{"compound": "tetragonal BaMoO4(001) covered by cubic GaAs(110), lattice match 2", "method": "r2SCAN+rVV10", "interfacial work of separation [J m-2]": 0.443, "shortest nearest-neighbour distance across the interface [Å]": 2.11, "interfacial dipole [eV]": 1.21}
{"compound": "Rh(111) on top of rock salt-type VN(110)", "method": "r2SCAN+rVV10", "interfacial work of separation [J m-2]": 4.00, "work of adhesion (lesser of the work of separation and twice the metal surface energy) [J m-2]": 4.00, "angle of contact [deg]": 60.1, "separation between the metal and substrate slabs [Å]": 1.95}